Simulation summary

At the rev-vdW-DF2 level, CoSCl [C2/m] (in the VSCl lattice) shows an average nearest-neighbor distance ⟨d_NN⟩ of 2.224 Å and a ⟨d_NN⟩ (Co site, 8-fold coordination) of 2.499 Å. At the DFT (PBEsol) level, Sc4Ba3O9 [R-3] ((0001)-plane biaxial strain: -2%) (remark: doubtful: the cell's symmetry or starting geometry may have kept it from a lower structure) shows an average nearest-neighbor distance ⟨d_NN⟩ of 2.166 Å, a d_min(Sc–first shell) of 2.038 Å and a largest Sc–ligand distance in the first coordination shell of 2.203 Å. At the r2SCAN meta-GGA level, TaCs2Cl6 [P-3m1] (in the Cs2TaBr6 lattice) shows an average nearest-neighbor distance ⟨d_NN⟩ of 2.715 Å and an average distance from the Cl site to its first coordination shell of 2.422 Å. According to r2SCAN meta-GGA, Ga2MoW2 [P4/mbm] (in the Ta2MoGa2 lattice) has an average nearest-neighbor distance ⟨d_NN⟩ of 2.567 Å and a ⟨d_NN⟩ (W site, 6-fold coordination) of 2.661 Å.